At the r²SCAN level, a nanosheet of MnFeBr4 (ΔL/L0 = +4% along the in-plane direction orthogonal to a shortest lattice vector, other dimensions clamped) shows an electron affinity of 4.70 eV.
At the LDA level, a nanosheet of Pb2SSe (uniaxially strained in-plane by -1%, normal to a shortest lattice vector) (remark: doubtful) shows an electron affinity of 3.38 eV.
At the GGA-PBE level, a sheet of CuBr (on the lattice of CuI) shows an electron affinity of 3.65 eV.
According to PBEsol+D3, a nanosheet of Sb2OS2 (ΔL/L0 = +4.8% along the in-plane direction orthogonal to a shortest lattice vector, other dimensions clamped) has an electron affinity of 3.46 eV.
At the HSE level, a nanosheet of Bi2ScSbSe2Te4 (remark: doubtful) shows an electron affinity of 4.47 eV.
According to HSE, a sheet of Sb2Te3 (-3% biaxial strain in its plane) has an electron affinity of 3.58 eV.
At the GGA-PBE level, a nanosheet of HfZrSe4 (strained +3% along both in-plane axes) shows an electron affinity of 4.99 eV.
At the HSE06@PBE level, a sheet of As2Se3 shows an electron affinity of 3.48 eV.
According to HSE06@PBE, a nanosheet of WMoS4 has an electron affinity of 3.77 eV.
At the PBE+rVV10L level, a nanosheet of BiSbTe3 (strained +0.8% along both in-plane axes) shows an electron affinity of 4.42 eV.
According to GGA-PBE, a nanosheet of InSe has an electron affinity of 3.70 eV.
At the SCAN level, a nanosheet of Bi2Te2Se (strained +1.6% along both in-plane axes) shows an electron affinity of 4.77 eV.
At the MS2 level, a nanosheet of PbSnO2 shows an electron affinity of 2.21 eV.
According to HSE06@PBE, a sheet of Hf3S4Se2 has an electron affinity of 4.68 eV.
According to rev-vdW-DF2, a nanosheet of PtPdS4 (strained +1.5% along both in-plane axes) has an electron affinity of 5.11 eV.
At the GGA-PBE level, a nanosheet of CdO shows an electron affinity of 3.74 eV.